Calculated properties

Within vdW-DF-cx, Co₆NbTa in Fm3̄m is found to have a cell volume per atom of 11.6 Å3/atom.
Sc₃Se₂Te₂ in C2/m was studied in r2SCAN+D3(BJ), where its cell volume per atom equals 25.4 Å3/atom.